Calculated properties

With rVV10, we obtain for Cl1 Se2 (space group C2/m, no. 12) a calculated largest gap near E$_{F}$ of 0.388 eV and a calculated highest occupied to lowest unoccupied eigenvalue gap of 0.388 eV. With hybrid DFT (HSE06), we obtain for antimony incorporated on the calcium sublattice (Sb$_{Ca}$) in Ca1 Hf1 K2 Se4 (space group P2/m, no. 10) (site fraction 1/4) a calculated largest gap near E$_{F}$ of 1.755 eV and a calculated highest occupied to lowest unoccupied eigenvalue gap of 0.000 eV. With DFT-PBEsol, we obtain for the neutral gold vacancy (V$_{Au}$) (site 2 of 2) in Au1 Bi1 O2 (space group C2/m, no. 12) (32-atom host supercell) a calculated largest gap near E$_{F}$ of 0.989 eV and a calculated highest occupied to lowest unoccupied eigenvalue gap of 0.000 eV. With DFT (LDA), we obtain for phosphorus incorporated on the carbon sublattice (P$_{C}$) (site 3 of 5) in C5 Si4 Ti1 (space group Cm, no. 8) (doped with 10% phosphorus) a calculated largest gap near E$_{F}$ of 1.136 eV and a calculated highest occupied to lowest unoccupied eigenvalue gap of 0.000 eV. Calculations on hafnium incorporated on the titanium sublattice (Hf$_{Ti}$) (site 1 of 2) in Ge1 O4 Ti1 (space group Pmmm, no. 47) (site fraction 1/8) with DFT (r2SCAN) yield a calculated largest gap near E$_{F}$ of 1.889 eV and a calculated highest occupied to lowest unoccupied eigenvalue gap of 1.889 eV. With M08-SO, we obtain for a neutral selenium self-interstitial (Se$_{i}$) in Cd8 Se7 Te1 (space group Pm, no. 6) (32-atom host supercell) a calculated largest gap near E$_{F}$ of 2.628 eV and a calculated highest occupied to lowest unoccupied eigenvalue gap of 2.628 eV. Calculations on aluminum incorporated on the oxygen sublattice (Al$_{O}$) in tetragonal BaO$_{2}$ (site fraction 1/32) with hybrid DFT (HSE06) yield a calculated largest gap near E$_{F}$ of 2.349 eV, a calculated highest occupied to lowest unoccupied eigenvalue gap of 0.455 eV, a net spin magnetization integrated over the cell of 1 Bohr magnetons and a highest spin magnetic moment among all atomic sites of 0.109 Bohr magnetons. With hybrid DFT (HSE06), we obtain for carbon incorporated on the arsenic sublattice (C$_{As}$) in As2 Sr3 (space group P$\bar{3}$m1, no. 164) (site fraction 1/12) (remark: doubtful) a calculated largest gap near E$_{F}$ of 1.265 eV. Calculations on a neutral zinc self-interstitial (Zn$_{i}$) in Hg1 Mg1 S3 Zn1 (space group P3m1, no. 156) (48-atom host supercell) with HISS yield a calculated largest gap near E$_{F}$ of 1.784 eV and a calculated highest occupied to lowest unoccupied eigenvalue gap of 1.784 eV. Calculations on palladium incorporated on the silicon sublattice (Pd$_{Si}$) in akimotoite (MgSiO$_{3}$) (site fraction 1/14) with HISS yield a calculated largest gap near E$_{F}$ of 5.498 eV and a calculated highest occupied to lowest unoccupied eigenvalue gap of 5.498 eV. In experiments on undoped MgSiO3 (enstatite, Pbca), the band gap is 8.8 eV (300 K, normal-incidence specular reflectance). With DFT-PBEsol, we obtain for nitrogen incorporated on the oxygen sublattice (N$_{O}$) in Ba1 Br2 H4 O2 (space group C2/c, no. 15) (site fraction 1/16) (remark: doubtful) a calculated largest gap near E$_{F}$ of 3.175 eV. Calculations on monoclinic double perovskite Sr$_{2}$InNbO$_{6}$ with hybrid DFT (HSE06) yield a calculated largest gap near E$_{F}$ of 5.279 eV and a calculated highest occupied to lowest unoccupied eigenvalue gap of 5.279 eV. Calculations on MgAl$_{2}$O$_{4}$ spinel (space group Fd$\bar{3}$m, no. 227) with evGW0@r2SCAN yield a calculated largest gap near E$_{F}$ of 8.482 eV and a calculated highest occupied to lowest unoccupied eigenvalue gap of 8.482 eV. With HISS, we obtain for Co$_{3}$B$_{2}$O$_{6}$ kotoite (remark: not the ground state) a calculated largest gap near E$_{F}$ of 5.010 eV, a calculated highest occupied to lowest unoccupied eigenvalue gap of 5.010 eV and a highest spin magnetic moment among all atomic sites of 2.731 Bohr magnetons. Calculations on the neutral zinc vacancy (V$_{Zn}$) (next to 4 Se) in Cd1 S2 Se2 Zn3 (space group P$\bar{4}$m2, no. 115) (32-atom host supercell) with HLE17 yield a calculated largest gap near E$_{F}$ of 2.306 eV and a calculated highest occupied to lowest unoccupied eigenvalue gap of 0.000 eV. With GW (G0W0@PBE), we obtain for platinum incorporated on the palladium sublattice (Pt$_{Pd}$) in half-Heusler ZrPdGe (site fraction 1/16) a calculated largest gap near E$_{F}$ of 0.912 eV and a calculated highest occupied to lowest unoccupied eigenvalue gap of 0.912 eV. With hybrid DFT (HSE06), we obtain for thallium incorporated on the aluminum sublattice (Tl$_{Al}$) in Al1 Ir1 Mg1 Ti1 (space group F$\bar{4}$3m, no. 216) (doped with 25% thallium) a calculated largest gap near E$_{F}$ of 1.366 eV and a calculated highest occupied to lowest unoccupied eigenvalue gap of 1.366 eV. Calculations on a neutral silicon vacancy (V$_{Si}$) (site 5 of 7) in Si (space group P222$_{1}$, no. 17) (72-atom host supercell) with DFT-PBEsol yield a calculated largest gap near E$_{F}$ of 0.419 eV and a calculated highest occupied to lowest unoccupied eigenvalue gap of 0.419 eV. When undoped Si (adamantine, Fd-3m) is measured, the band gap is 1.12 eV (300 K). With hybrid DFT (HSE06), we obtain for antimony incorporated on the bismuth sublattice (Sb$_{Bi}$) in double perovskite Bi$_{2}$MnNiO$_{6}$ (space group P2$_{1}$/c, no. 14) (site fraction 1/8) a calculated largest gap near E$_{F}$ of 1.982 eV, a calculated highest occupied to lowest unoccupied eigenvalue gap of 1.982 eV, a net spin magnetization integrated over the cell of 20 Bohr magnetons and a highest spin magnetic moment among all atomic sites of 2.816 Bohr magnetons. Calculations on Cd1 Mg1 O3 Zn1 (space group P$\bar{4}$m2, no. 115) with DFT (r2SCAN) yield a calculated largest gap near E$_{F}$ of 1.171 eV and a calculated highest occupied to lowest unoccupied eigenvalue gap of 1.171 eV. With DFT-PBEsol, we obtain for a neutral barium self-interstitial (Ba$_{i}$) in Ba3 O9 Pb1 Ti2 (space group P$\bar{3}$m1, no. 164) (30-atom host supercell) (remark: doubtful: the cell isn't fully relaxed) a calculated largest gap near E$_{F}$ of 1.662 eV and a calculated highest occupied to lowest unoccupied eigenvalue gap of 1.662 eV. With HISS, we obtain for antimony incorporated on the arsenic sublattice (Sb$_{As}$) in As1 Ba1 Cu1 (space group I4$_{1}$md, no. 109) (site fraction 1/10) a calculated largest gap near E$_{F}$ of 0.981 eV and a calculated highest occupied to lowest unoccupied eigenvalue gap of 0.981 eV. Calculations on Cl3 Mo1 O1 (space group P2$_{1}$/c, no. 14) with HSE12 yield a calculated largest gap near E$_{F}$ of 3.146 eV, a calculated highest occupied to lowest unoccupied eigenvalue gap of 3.146 eV and a highest spin magnetic moment among all atomic sites of 0.481 Bohr magnetons. With DFT (LDA), we obtain for In2 Na2 S6 Si1 (space group Cc, no. 9) a calculated largest gap near E$_{F}$ of 2.100 eV and a calculated highest occupied to lowest unoccupied eigenvalue gap of 2.100 eV. Experiment gives it a band gap of 3.27 eV (monoclinic).